{"formula": "Ba3NNb5O14", "sg": "Pc, No. 7", "case": "gap: own, wavelength: 589, thickness: 500", "xc": "r²SCAN", "calculated height of the onset of absorption above the band gap [eV]": 0.52, "calculated Kane energy of the transition across the least direct gap [eV]": 0.00, "refractive index at 589 nm": 2.33, "birefringence at 589 nm": 0.082}